Simulation summary

With r2SCAN-D4//ωB97X-D3(BJ), we obtain for the gas-phase EI fragmentation ReF<sub>2</sub> + e⁻ → [ReF]⁺ + F + 2e⁻ (remark: not checked against measurements) a thermodynamic energy threshold E<sub>thr</sub> at 0 K of 13.64 eV.
Calculations on an O atom (bonded to 4 In; 3.51 Å from the defect) at an O vacancy (charge 0; the missing O was bonded to 1 In, 2 Ga and 1 Zn; nearest metals In at 1.7 Å, Ga at 2.0 Å, Zn at 2.1 Å, Ga at 2.2 Å and In at 3.7 Å) in amorphous 3:1:2 indium-gallium-zinc oxide with r2SCAN (remark: not checked against measurements; a learned potential made the glass; it may ionize in a larger cell; with the core hole its sign may differ) yield an initial-state O 1s binding energy relative to the average for oxygen in the defect-free film of -0.19 eV and an initial-state O 1s core-level shift (CLS) from the same atom's binding energy in the pristine structure of 0.03 eV.
Calculations on the elementary step SiI<sub>3</sub>CH<sub>3</sub>* + * → SiI<sub>2</sub>CH<sub>3</sub>* + I* on Cu(111) with harmonic transition-state theory on RPBE//rev-vdW-DF2 yield a log₁₀(k_−1/s⁻¹), reverse step, per site with θ = 1 for each reacting adsorbate, T = 300 °C of 8.0 and a log10 of the reactive sticking coefficient at 300 °C of -11.1.
Calculations on oxygen vacancy in amorphous indium–gallium–zinc oxide (In:Ga:Zn atomic ratio 1:3:6) (154-atom sample no. 1) with HSE06 (relaxed in HSE06) + transition-state theory with r2SCAN prefactors (remark: a learned potential made the glass; not checked against measurements) yield a log D (base 10, D in cm²/s) for the +2 charge state at 100 °C of -22.9, a log D (base 10, D in cm²/s) for the +2 charge state at 200 °C of -18.1, a log D (base 10, D in cm²/s) for the +2 charge state at 300 °C of -15.0 and a log D (base 10, D in cm²/s) for the +2 charge state at 400 °C of -12.9.
With LDA, we obtain for Al-doped polar orthorhombic ZrO<sub>2</sub> (Pca2₁) with Al on 6.25% of cation sites and charge-compensating vacancies on 1.56% of O sites ((111) film at -1% biaxial strain, one quasi-random Zr30Al2O63 cell, single domain, axis 1 the long one and 3 along the polarization as counted from fluorite) (remark: not checked against measurements) an elastic modulus C44 of 66 GPa, an elastic modulus C55 of 2 GPa and an elastic modulus C66 of 84 GPa.
With r2SCAN+rVV10, we obtain for the reaction Si-Si + NH3 → Si-NH2 + H-Si of one molecule with one Si-Si bond in amorphous hydrogenated silicon with 10 at.% hydrogen content (simulated as H<sub>12</sub>Si<sub>108</sub>) (at one 2.33 Å bond picked as typical, with the attacked Si bonded to 4 Si, and the leaving Si to 4 Si at angles of 98°, 99° and 102° to the bond) (remark: barely checked against measurements; a learned potential made the glass; other bonds change too; some cells of the glass have a lower form; probably about 0.2 eV too low, to judge by coupled cluster on molecules) a barrier height ΔE‡ relative to the infinitely separated molecule and glass of 4.76 eV.
Calculations on gaseous TiCl4(SMe2)⁺ (doublet, in loosely held pieces, cation of: tetrachloro(dimethyl sulfide)titanium) with ωB97X-D3(BJ) yield a shortest d(Ti–Cl) of 2.127 Å and a distance between Ti and S of 4.018 Å.
With TASK, we obtain for near-interfacial V_O in an amorphous Al<sub>2</sub>O<sub>3</sub>/In<sub>3</sub>GaZn<sub>2</sub>O<sub>8</sub> bilayer, both layers amorphous (1.1 Å into the amorphous In3GaZn2O8 from interface 1, at a site bonded to 1 Ga + 1 In + 1 Zn) (remark: one site in one model; includes a wider rearrangement of the stack; not converged with the cell's size; a lower structure may be missing; the same calculation in HSE06 missed its lab check) an effective correlation energy U_eff at charge state +1 of -0.19 eV.
Calculations on CaTiO<sub>3</sub> (perovskite, 8 f.u. cell, 1 La in place of Ca, 1 Al in place of Ti) (one quasi-random cell, stress-free, space group P1, pseudocubic axes a ≤ b ≤ c) with PBEsol (remark: the same calculation in PBEsol on the r2SCAN+rVV10 structure missed its lab check) yield a high-frequency dielectric constant along a of 5.93, an optical dielectric constant along the b axis of 5.99 and a cc component of the high-frequency dielectric tensor ε<sub>∞</sub> of 5.92.
With a collision-limit estimate on PBE0-D3(BJ), we obtain for the gas-phase reaction LaCp2(SH) → LaCp2 + SH (remark: not checked against measurements) an upper limit of log10 k∞ (k∞ in s⁻¹) at 200 °C of -26.5, an upper limit of log10 k∞ (k∞ in s⁻¹) at 300 °C of -19.0 and an upper limit of log10 k∞ (k∞ in s⁻¹) at 400 °C of -13.7.
With r2SCAN, we obtain for a-InGaZnO (In:Ga:Zn = 2:1:2) with one O atom replaced by F (charge +1, as a fluoride ion, with F bonded to In at 2.11 Å, In at 2.14 Å) (remark: a learned potential made the glass) a highest local vibrational mode frequency of the defect (harmonic, frozen host) of 476 cm-1 and an AIM charge q(F) of that atom of -0.80 e.
Calculations on O3 adsorbed on bare β-Mo2N(001) (coverage 0.69 per nm², intact) with rev-vdW-DF2 (remark: the surface is metastable, as it has a lower form; at best metastable, as a reacted form is lower in r2SCAN+rVV10) yield a shortest bond from adsorbate O to surface Mo of 2.13 Å.